La$_4$Pd$_{10}$In$_{21}$ (space group C2/m), (001) facet, top layer In, then In and Pd and, on the other side, top layer 2 In, then La
functional: r2SCAN
surface energy γ̄ (mean of top and bottom surfaces): 1.05 J m⁻²
azimuthally averaged mean surface stress (tensile > 0): 1.7 N/m